DFT results

* CaPtP in P63/mmc: mBEEF calculated band gap Eg 0.00 eV
* PtNi₂Si₄ in No. 166, (11-20) facet, 3.7-Å-thick slab: HSE06 calculated band gap Eg 0.00 eV
* SrAl₂As₂ in No. 194: GW (G0W0@r2SCAN) calculated band gap Eg 0.74 eV
* CoCu₅Sn₆ in No. 148, (11-20) facet, 7.0-Å-thick slab: LDA calculated band gap Eg 0.00 eV
* Cr₃Si₄ in No. 139, (110) facet, 8.5-Å-thick slab: r2SCAN+rVV10 calculated band gap Eg 0.00 eV
* Hf₃ZrN₃ in No. 160, (11-20) facet, 4.8-Å-thick slab: PBEsol calculated band gap Eg 0.00 eV
* InSb₂Se in No. 2, (010) facet, 20.9-Å-thick slab: LDA calculated band gap Eg 0.64 eV
* SrLa₅In₆ in No. 71, (100) facet, 8.3-Å-thick slab: BLYP calculated band gap Eg 0.00 eV
* CaSn₂S₃ in No. 139, (110) facet, 5.7-Å-thick slab: HSEsol calculated band gap Eg 2.20 eV
* V₂W, film, in (10-10) orientation,, around 11 Å thick, {211} surface in the parent cubic setting: HSE06 calculated band gap Eg 0.00 eV
* PdAu₄Ag₃ in No. 139, (100) facet, 8.1-Å-thick slab: r²SCAN calculated band gap Eg 0.00 eV
* Ga₆N₂P₃As in No. 8: HSE06 calculated band gap Eg 0.37 eV
* ordered In₀.₂₅Al₀.₅Ga₀.₂₅P₀.₇₅As₀.₂₅ in No. 6: MS2 calculated band gap Eg 1.72 eV
* Hf₄GaGeC₂ in No. 187, (11-20) facet, 8.2-Å-thick slab: BEEF-vdW calculated band gap Eg 0.00 eV
* IrIn in No. 12, (100) facet, 6.5-Å-thick slab: LDA calculated band gap Eg 0.00 eV
* ordered Sc₀.₅In₀.₂₅Al₀.₂₅N in No. 123, (110) facet, 8.9-Å-thick slab: HSE12 calculated band gap Eg 1.83 eV
* CsZnBr₃ in No. 12, (001) facet, 11.6-Å-thick slab: HSE06 calculated band gap Eg 5.28 eV
* Fe₂Ni₇ in No. 162, (0001) facet, 12.0-Å-thick slab: BEEF-vdW calculated band gap Eg 0.00 eV
* Pd₄Au₃ in No. 71: HISS calculated band gap Eg 0.00 eV
* Co4ZnGa3 in R-3m, (11-20) surface, 4.0 Å film: HISS calculated band gap Eg 0.00 eV
* ordered Ga₀.₆Al₀.₄P in No. 44: HSEsol calculated band gap Eg 2.19 eV
* Rh₄Pt in No. 87, (001) facet, 7.6-Å-thick slab: HSE06 calculated band gap Eg 0.00 eV
* YRhZn, film, in (10-10) orientation,, ~12 Å thick, indexed on the ordered crystal's axes, outermost Rh replaced by Pd: HSE06 calculated band gap Eg 0.00 eV
* IrNiO4, (001) film, about 10 Å thick (on the ordered crystal's own axes), with N for the outermost O: PBEsol calculated band gap Eg 0.00 eV